Calculated properties

| formula | space group | system | theory | calculated E_gap [eV] |
|---|---|---|---|---|
| MoSiC2 | P63mc | - | LAK | 0.0 |
| TaC (tantalum(IV) carbide) | No. 189 | - | r2SCAN meta-GGA | 0.0 |
| Ag2 In1 Te4 Y1 | No. 82 | 1 + 1 superlattice | HSE06@PBE | 1.9 |
| MoS2 (moly disulfide) | - | two-dimensional crystal, two layers, turned 180°, S over S | HSEsol | 2.2 |
| B1 In1 Sb2 | No. 115 | - | DFT (PBE) | 0.0 |
| Pb3CdTe2Se2 | P21/m | 2 + 2 superlattice | HSE06@PBE | 0.9 |
| InGaS2 | - | sheet, two layers, parallel, S over a hollow | HSE06@PBE | 2.2 |
| WSe2 (tungsten(IV) selenide) | - | two-dimensional crystal | PBE+D3(BJ) | 1.6 |